DFT results

crystal; symmetry; case; functional; Li intercalation capacity [mAh/g]
PbMoF6; R-3; element: Li; derived from the filling of voids (a learned potential's choice of filling); 63